Calculated properties

Within rev-vdW-DF2//r²SCAN+rVV10, the reaction Ta(NMe2)5 → Ta(NMe2)4* + NMe2* (Ta(NMe2)5 = pentakis(dimethylamido)tantalum) at a full inhibitor layer of bis(dimethylamino)dimethylsilane (bound by SiMe2(NMe2)2 → SiC4H12N* + C2H6N*; 1.3 per nm²) on bare tungsten(110) (simulation cell cross-section 1.48 nm²) (remark: not checked against measurements; the inhibitors move aside, over an unknown barrier) is found to have a TS energy relative to separated reactants of 2.58 eV, an activation energy from the adsorbed state of 3.20 eV and a TS energy on the inhibited surface relative to that on the uninhibited surface, each at its best site of 4.62 eV.